Calculated properties

crystal, symmetry, system, theory, average outward displacement of the defect's nearest neighbors [angstrom], maximum atomic displacement in the host lattice [angstrom]
HfZrO₄, No. 115, "neutral Zr vacancy (V_Zr), 24-site supercell", DFT (PBEsol), 0.057, 0.290
GaAlPSb, R3m, "neutral Sb vacancy, 28-atom cell", DFT (PBE), -0.256, 0.595
NbW₂MoSe₈, No. 25, "neutral Mo antisite on the Se site (Mo_Se) (next to 1 Nb and 2 W), 24-site supercell", rev-vdW-DF2, -0.017, 0.249
HfZr₂TiO₈, No. 82, "neutral O vacancy (V_O) (3-fold site), 24-site supercell", DFT (PBEsol), -0.025, 0.231
AuCu2Sn, Amm2, "neutral Au vacancy, 32-atom cell", DFT (PBE), -0.100, 0.370
Sn₂GeSi, No. 160, "neutral Sn antisite on the Ge site (Sn_Ge), 28-site supercell", DFT (PBE), 0.129, 0.129
MgTa₂O₆, No. 31, "neutral Ta vacancy (V_Ta), 36-site supercell", DFT (PBEsol), 0.174, 0.689
AlCu, No. 166, "neutral Al vacancy (V_Al), 32-site supercell", DFT (PBEsol), -0.020, 0.060
Cd₂SeTe, No. 115, "neutral Cd antisite on the Te site (Cd_Te), 32-site supercell", DFT (PBEsol), -0.136, 0.780
PtNiSi, No. 119, "neutral Ni vacancy (V_Ni), 24-site supercell", DFT (PBE), -0.037, 0.037
CeHgO₃, No. 155, "neutral Hg vacancy (V_Hg), 30-site supercell", DFT-LDA, 0.207, 0.264
normal spinel Mg₂TiO₄, -, "neutral Mg vacancy (V_Mg), 28-site supercell", DFT (PBE), 0.147, 0.167
Ga₅AlN₆, No. 156, "neutral Al vacancy (V_Al), 48-site supercell", DFT (PBEsol), 0.235, 0.253
Hf₂TiSe₆, No. 164, "neutral Se vacancy (V_Se) (site 1 of 3), 36-site supercell", PBE+D3(BJ), 0.013, 0.023
In₃Ga₂P₃As₂, No. 44, "neutral Ga vacancy (V_Ga) (next to 4 P), 30-site supercell", DFT-LDA, -0.145, 0.205
ilmenite-type LiNbO3, R-3, "neutral Nb-on-Li antisite, 40-atom cell", DFT (PBE), -0.095, 0.262